Calculated properties

We ran r²SCAN on r²SCAN+rVV10 geometries on a surface Hf atom (bonded to 3 O and 3 F; 2.7 Å below the adsorbate-free surface's top heavy atom) beside intact adsorbed N2H4 on a-HfO2 (6.7 F/nm²) (adsorbed at a surface density of 0.84 × 10¹⁴ per cm²) (remark: one small patch, and a learned potential made the glass; the surface is metastable, as it has a lower form; a bond of the surface opens) and found that its initial-state Bader charge of Hf (no core hole) is 2.67 e and its final-state Bader charge of Hf, including the core-hole charge is 2.83 e.